Calculated properties

[r2SCAN] Mo3Ru (space group Pm-3n), Va_Mo^0 center, supercell of 32 atoms, under ruthenium-rich conditions: formation energy = 2.50 eV
[SOGGA] Nb4CuNiAl6 (space group P2/m): density of states within about 0.4 eV of the Fermi level = 0.517 states/eV per atom
[LDA] AlSb (space group P42/mnm), (001) slab, 10.9 Å thin film (remark: doubtful: it includes the strain energy of another functional's geometry): surface energy = 0.60 J/m²
[SevenNet-0 (machine-learned potential)] Y2NiZn (space group P4/mmm): volume = 21.3 Å³ per atom